Formula	Symmetry	Theory	Remark	Formation energy referenced to the P2/m phases of Ru₃IrO₈ and Mo₃IrO₈ [meV atom⁻¹]
monoclinic MoRu₂IrO₈	Pm, No. 6	r²SCAN	doubtful: two programs disagree under PBEsol	-9.558